A (100)-oriented surface of niobium carbide (NbC) [Fm-3m, no. 225] (15.7 Å slab model cleaved across an interlayer gap of 2.24 Å, relaxed with (1×1) periodicity, each face ending in Nb and C, C atom 2.23 Å deeper than the atom nearest the vacuum) was studied in r2SCAN, where its out-of-plane displacement Δz from the bulk site (positive outward) equals 0.02 Å, its lateral atomic relaxation from the bulk-truncated position equals 0.00 Å, its Bader charge equals -1.82 e and its d_min(C-Nb) equals 2.053 Å.
Within HSE06-D3(BJ)//r²SCAN+rVV10, the reaction O-[C5H15N2Si]* + MoCl5 → O-MoCl4* + [C5H15N2Si]Cl at a full inhibitor layer of tris(dimethylamino)(methyl)silane (bound by SiMe(NMe2)3 + H* → SiC5H15N2* + C2H7N; 1.4 per nm²), less one molecule per cell, on a-SiO2 with a surface OH coverage of 4.1 per nm² (1.45 nm² supercell) (remark: not checked against measurements; one patch of a glass that a learned potential made; the slab has a lower form) is found to have an E_TS − E(separated reactants) of 1.86 eV, an activation energy E_a referenced to the adsorbed state of 3.18 eV, a reaction energy from the separated reactants to the adsorbed products of -0.42 eV and an energy of the separated products relative to the separated reactants of 0.24 eV.
The reaction Ge2H6(g) → GeH3* + GeH3* (dissociative adsorption) at the two atoms of one dimer (bare Ge and bare Ge) on otherwise H-terminated Si0.5Ge0.5(001)-(2×1), coherently strained to Si (−2.0% strain) (2.36 nm² surface cell) was studied in r²SCAN+rVV10 (remark: this method missed its lab check on barriers; one random arrangement of the alloy; other bonds change too; the product isn't quite the equation's), where its ΔE‡_rev equals 1.21 eV.
The reaction O-H* + RuO4 → O* and (RuO4·H)* on disordered RuO2 layer on Ru(0001), with 3.8 OH per nm² (a model of ruthenium's native oxide) (1.57 nm² supercell) was studied in r²SCAN+rVV10 (remark: one patch of a glass that a learned potential made; other bonds change too), where its d(H–O) of the new bond in the product equals 1.00 Å.
gaseous HfH(NMe2)3 was studied in PBE0-D3(BJ), where its total dipole moment equals 2.06 D, its HOMO energy, E_HOMO equals -6.21 eV, its calculated HOMO–LUMO gap equals 5.93 eV, its zero-point correction equals 656.1 kJ mol⁻¹, its absolute entropy at 298 K (standard state) equals 531 J/(mol K) and its strongest infrared absorption peak, harmonic wavenumber equals 2972 cm^-1.
An In atom (with a share of the trapped electrons; neighbours O at 2.08, 2.12 and 2.30 Å; nearest metal Zn at 2.50 Å; 2.98 Å from the defect) at an O vacancy holding one H (charge -1; as H on metal; the missing O was bonded to 1 In and 3 Zn; nearest metals Zn at 1.7 Å, Zn at 1.9 Å, Zn at 2.6 Å, In at 3.1 Å and Ga at 3.3 Å) in InGaZnO4 in the amorphous state was studied in HSE06 on r²SCAN geometries (remark: such values missed their lab check, which had only other elements; a learned potential made the glass; metals trap two of the electrons, and in HSE06 such forms are almost never as stable as charge +1), where its ¹¹⁵In nuclear quadrupole coupling constant (C_Q) equals 385 MHz and its electric-field-gradient (EFG) asymmetry η equals 0.89.
N on Si's site at the extrinsic stacking fault on (111) in silicon carbide (SiC) [F-43m, no. 216] (q = +1) was studied in PBEsol on r²SCAN geometries (remark: not checked against measurements), where its dopant segregation energy at the site closest to the fault plane, taken from the side of the polar fault with the lower dopant energy, negative values meaning segregation is favored equals 0.141 eV and its dopant segregation energy at the most favorable site near the fault, taken from the side of the polar fault with the lower dopant energy, negative values meaning segregation is favored equals -0.003 eV.
The reaction Zn* + 2 F* + 2 H2(g) → Zn vacancy + ZnH2(g) + 2 HF(g) at a top Zn atom (originally bonded to 5 F) on (110) facet of ZnF2 (1.65 nm² surface cell) was studied in r²SCAN+rVV10 (remark: this method missed its lab check on which materials etch), where its overall reaction energy per atom removed equals 5.07 eV.
Within LAK + Boltzmann transport with a constant mean free path, Pd2LuGe [Pnma, no. 62] (r2SCAN-relaxed structure, c < b < a) (remark: the same calculation in r2SCAN missed its lab check) is found to have a Hall carrier density at 295 K from the absolute value of the average Hall coefficient of 1.33 ×10²² cm⁻³ and a ratio of Hall mobility to mean free path (in nm) at 295 K of 1.44 cm2/V·s.
Within transition-state theory on r²SCAN+rVV10, (2,4-dimethylpentadienyl)(ethylcyclopentadienyl)ruthenium adsorbed on a full inhibitor layer of butanal (bound by butanal → C4H7O* + ½ H2; 3.8 per nm²) on bare ruthenium(0001) (1.57 nm² slab cell, gas phase at 10 Pa) (remark: not checked against measurements; with estimated vibrations) is found to have a log10 of the equilibrium fractional coverage by the intact molecule at 250 °C, ignoring reactions of -8.8.
A C atom (in C2H5O2; bonded to H, 2 O and C) of reacted acetic acid (turned into C2H5O2 (with H from the slab, on Si)) on Si(111), with one H on each top Si atom (coverage 0.87 per nm²) was studied in PBEsol ΔSCF on r²SCAN+rVV10 geometries (remark: not checked against measurements; other products may be lower), where its ΔE_B(C 1s) relative to C coordinated by 2 O and one C in AcOH gas equals -2.59 eV.
gaseous RhCl3 (partial pressure 10 Pa in 100 Pa of N2) was studied in CCSD(T)//PBE0-D3(BJ) (remark: not checked against measurements; a ground state's spin is unsure), where its log10 of the monomeric fraction of all formula units in equilibrium at 100 °C equals -7.0, its log10 of the monomeric fraction of all formula units in equilibrium at 200 °C equals -4.1, its log10 of the monomeric fraction of all formula units in equilibrium at 300 °C equals -2.2 and its log10 of the monomeric fraction of all formula units in equilibrium at 400 °C equals -0.9.